Compound & Symmetry & System & Functional & Remark & A$_{iso}$(¹⁸¹Ta) [MHz] \\
\hline
zinc blende gallium monoarsenide & F$\bar{4}$3m & $\mathrm{Ta_{i}}$, charge +1, spin 1, about C3v symmetry, nucleus: Ta with 4 Ga at 2.52 to 2.70 Å and 6 As at 2.83 to 2.89 Å, part of the defect and with the most spin & HSE & transition-metal guests' couplings missed their lab check; much of the isotropic part may be the PAW potential's error; the PAW potential made test molecules' isotropic parts too large; the orbital term is left out, and may be large; the isotropic part lacks core polarization; in a test radical the isotropic part was over 25% off the all-electron value & -160 \\